DFT results

Calculations on YGaGe in P3m1 with DFT-r2SCAN yield a Re(ε) at 633 nm of 5.3 and an imaginary part of the relative permittivity at 633 nm of 18.

Calculations on CsFeOsO6 in P312 with r2SCAN+U yield a hull distance of 124 meV/atom, a crystal density of 5.05 g cm⁻³ and a formation energy with SOC of -1.388 eV per atom.

With DFT-r2SCAN, we obtain for LaNiRhSbAs in P4/nmm an arsenic 4s density of states at the Fermi energy per eV per arsenic atom of 0.021 and an arsenic 4p density of states at the Fermi energy per eV per arsenic atom of 0.11.

With r2SCAN+U+rVV10, we obtain for CsNaCoBr4 in P21/m a volume of 33 Å³/atom.

With DFT-r2SCAN, we obtain for La2Pt8Si in Amm2 a Re(ε) at 633 nm of -6.0 and an imaginary part of the relative permittivity at 633 nm of 25.

Calculations on K3ScNp2O9 in P-3m1 with DFT-r2SCAN yield a distance between the nearest neptunium and oxygen atoms of 2.01 Å, a distance between the nearest scandium and oxygen atoms of 2.12 Å and a distance between the nearest potassium and oxygen atoms of 2.92 Å.

Calculations on SrMgIn4 in Immm with DFT-r2SCAN yield an unscreened plasma energy of the conduction electrons of 4.72 eV, a minimum unscreened plasma energy over polarizations of 4.03 eV, a lowest-energy plasmon of 11.08 eV, a −ε1/ε2 at 633 nm of 0.44, a solar absorptivity of the opaque material of 34 % and a visible light transmittance of a 10 nm film of 15 %.

Calculations on Rb3CeEr2S6 in C2/m with r2SCAN+rVV10 yield a conduction-band effective mass along b of 0.66 m0, an effective mass of electrons at an angle of 11° to the normal of the (100) plane of 0.68 m0 and an effective electron mass at 11° to the c direction of 0.75 m0.